First-principles data

crystal, symmetry, method, remark, density of states within about 0.2 eV of the Fermi level [states/eV per atom], spin polarisation near the Fermi level [%], elastic constant C11 [GPa], elastic constant C12 [GPa], elastic constant C44 [GPa], largest spin moment on one atom [μB]
CoMo, Pm-3m, GGA-PBEsol, not the ground state, 1.671, -27.62, 158.0, 297.8, 111.8, 1.495